Computed values

dication [Pt(C2H3N3)2(H2O)2]²⁺ in water, square planar, singlet, ligand bound by 2 ring N, protonated at ring N ×2; ligand, in any protonation state: 1,2,4-triazole by B3LYP-D4/C-PCM with no outer waters -> O-H bond length of the most positive H 0.975 Å, zero-point energy 464.3 kJ/mol, coordination number of Pt 4